Calculated properties

- YZn12 (C2/m), Mg substituting for Zn (site 3 of 3), 1 in 24: r²SCAN+SOC density of states within about 0.4 eV of the Fermi level 0.212 states/eV per atom
- Zr2Mo3Si4 (P2_1/c, #14), neutral Si vacancy (V_Si) (next to 5 Mo, 1 Si and 3 Zr), 36-atom simulation cell: r2SCAN meta-GGA density of states within about 0.4 eV of the Fermi level 0.542 states/eV per atom
- Au2CuSn3 (P2_1/m, #11), Pt dopant on a Cu site (Pt_Cu), 1 out of 4: r2SCAN meta-GGA density of states within about 0.4 eV of the Fermi level 0.336 states/eV per atom
- Ca2MgAg3 (P-3m1, #164): DFT (PBEsol) density of states within about 0.4 eV of the Fermi level 0.514 states/eV per atom, shear modulus (Hill average) 13.63 GPa, Young's modulus (Hill average) 37.40 GPa, elastic constant C11 71.88 GPa, elastic constant C12 42.06 GPa, elastic constant C13 32.12 GPa
- RuCu3Ni5 (Imm2): r2SCAN meta-GGA density of states within about 0.4 eV of the Fermi level 0.881 states/eV per atom, spin polarisation near the Fermi level -54.16 %, shear modulus (Hill average) 78.37 GPa, Young's modulus (Hill average) 208.0 GPa, largest spin moment on one atom 1.602 μB, energy of mixing from RuNi8 and RuCu8 in the I4/mmm structure 33.30 meV/atom
- Nb2MoRu (P4/mmm, #123), neutral Mo-on-Ru antisite (Mo_Ru), 32-atom simulation cell: HSEsol density of states within about 0.4 eV of the Fermi level 0.336 states/eV per atom
- Nb4VC2N3 (P3m1, #156), neutral C vacancy (Vac_C) (next to 3 Nb and 3 V), 40-atom simulation cell: GAM density of states within about 0.4 eV of the Fermi level 0.488 states/eV per atom
- Zr2AgS4 (I4_1/amd, #141): HSE12s density of states within about 0.4 eV of the Fermi level 0.353 states/eV per atom
- La2YSn (P4/mmm, #123), neutral Y vacancy (V_Y), 32-atom simulation cell: HISS density of states within about 0.4 eV of the Fermi level 0.971 states/eV per atom
- ordered Nb2BSn0.5Ge0.5 (P-6m2, #187): HSE06 hybrid DFT density of states within about 0.4 eV of the Fermi level 0.384 states/eV per atom
- HfTa4VC4 (P2/m, #10), S dopant on a C site (S_C) (next to 2 Hf, 3 Ta and 1 V), 1 out of 16: DFT (PBEsol) density of states within about 0.4 eV of the Fermi level 0.369 states/eV per atom
- ordered Hf0.5Ti3.5CN (Pmm2, #25): optB88-vdW density of states within about 0.4 eV of the Fermi level 0.621 states/eV per atom
- ZrTa2NbN4 (P4mm, #99): HSEsol density of states within about 0.4 eV of the Fermi level 0.303 states/eV per atom
- Ni3Au2CuSn6 (P-31m, #162): DFT (PBEsol) density of states within about 0.4 eV of the Fermi level 0.425 states/eV per atom
- YbIn (Pm-3m, #221): DFT (PBEsol) (remark: doubtful) density of states within about 0.4 eV of the Fermi level 5.122 states/eV per atom
- PtAg5 (C2/m, #12): r2SCAN meta-GGA density of states within about 0.4 eV of the Fermi level 0.303 states/eV per atom